A Ga atom (bonded to 5 O at 1.87 to 2.08 Å) in amorphous phase of In-Ga-Zn-O with 1:4:1 cation stoichiometry (defect-free, quenched sample 4) was studied in LAK on r2SCAN geometries (remark: such values missed their lab check; a learned potential made the glass), where its quadrupole coupling C_Q of ⁷¹Ga equals -18.2 MHz.

Sr on Y's site in YAl3N4 (Cm) (an ordered alloy) was studied in r2SCAN with HSE06 band edges + a polaron self-interaction correction (remark: the host's gap may be too narrow; this method missed its lab check), where its transition level above valence band (0/-1) equals 1.18 eV and its transition level below conduction band (0/-1) equals 2.53 eV.

Within RPBE//r2SCAN+rVV10, the reaction Al(N2H4)* + 3 F* → Al vacancy + AlF3(N2H4)(g) at a top Al atom (originally bonded to 6 F) on α-AlF3(01-12) at its sixfold site (1.92 nm² cell) (remark: not checked against measurements; a state may be metastable) is found to have a desorption energy of the etch product of 3.33 eV.

Within LAK on r2SCAN geometries, a Zn atom (bonded to 4 O; to 5 O without the defect; 3.70 Å from the defect) at an O vacancy holding two H (charge 0; as two H on metals; the missing O was bonded to 2 In and 2 Zn; nearest metals In at 2.0 Å, Zn at 2.0 Å, Zn at 2.2 Å, In at 2.7 Å and Ga at 3.3 Å) in a-InGaZnO₄ obtained at a quenching rate of 3 K ps⁻¹ (remark: such values missed their lab check; a learned potential made the glass) is found to have a quadrupole coupling C_Q of ⁶⁷Zn of 30.3 MHz.

Within r2SCAN, (110) cleavage of TiSi₂ (Cmcm) (C49 structure, axes a < c < b, cut between atomic planes 0.70 Å apart, with Ti outermost on both sides) is found to have a density of broken bonds of 40.1 per nm² and a longitudinal elastic stiffness along the plane's normal of 290 GPa.

An In atom (with a share of the trapped electrons; neighbours O at 2.05, 2.16, 2.27 and 2.29 Å; nearest metal Ga at 2.57 Å; 3.15 Å from the defect) at interstitial H (charge -1; as a hydroxyl; nearest metals Ga at 2.3 Å, Zn at 2.5 Å, Zn at 2.8 Å, Ga at 2.9 Å and In at 2.9 Å) in amorphous In-Ga-Zn oxide (In:Ga:Zn = 2:3:1) was studied in LAK ΔSCF on r2SCAN geometries (remark: not checked against measurements; a learned potential made the glass; it may ionize in a larger cell; metals trap two of the electrons, and in HSE06 such forms are almost never as stable as charge +1; without the cell's charged background, about 0.2 eV higher per unit of positive charge), where its core-level In 3d binding-energy shift (relative to its element's mean in the defect-free film) equals -0.97 eV.

Zn(Cu) in Cu₂O (Pn-3m) (net spin 0 μB at charge +1 and 1 μB at charge 0) was studied in r2SCAN (remark: this method missed its lab check), where its transition level above valence band (+1/0) equals 0.46 eV and its transition level below conduction band (+1/0) equals 0.33 eV.

The reaction GaCl(g) + H* → GaHCl* (insertion in a surface bond) at a surface N atom on H-covered AlN(000-1) (H on three top atoms in four, 1.00 nm² cell) was studied in r2SCAN+rVV10 (remark: charges from the smooth valence density), where its Bader charge of the reacting N atom at the transition state equals -2.20 e, its Bader charge of the reacting H atom at the transition state equals -0.04 e and its Bader charge of the reacting Ga atom at the transition state equals 1.04 e.

Pb-doped InGaZnO₄ (R3m, 6.25% of Ga sites, 7.7×10²⁰ cm⁻³) (crystal with Ga and Zn in separate layers, periodic array of neutral dopants, at the undoped r2SCAN lattice, no spin-orbit coupling) was studied in LAK on r2SCAN geometries (remark: not checked against measurements; one dopant per cell can't show mixed charge states), where its number of free carriers per dopant in the host's bands equals 0.00.

Ta self-diffusion along the Σ7 (321)[-111] symmetric tilt grain boundary in bcc Ta was studied in RPBE (remark: the same calculation in r2SCAN missed its lab check), where its activation energy including any defect formation (along [1-45]) equals 2.48 eV.

monoclinic P21/c HfO₂ with 6.25% cation-site Ba doping and 3.12% of O sites vacant for charge compensation (clamped to the polar phase's (111) plane at 0% biaxial strain, in its own lowest orientation, one quasi-random Hf30Ba2O62 cell) was studied in PBEsol (remark: not checked against measurements; the monoclinic phase is strongly distorted), where its energy relative to the polar Pca21 film equals 14.6 meV per formula unit.

W on Ga's site near the interface of amorphous Al2O3 on amorphous InGaZnO4 (0.6 Å into the amorphous InGaZnO4 from interface 2, at a site bonded to 5 O) was studied in TASK (remark: one site in one model; the glass itself may hold the carrier; not converged with the cell's size; an unsure charge correction), where its transition level above valence band of amorphous InGaZnO4 (+3/+2) equals 1.99 eV.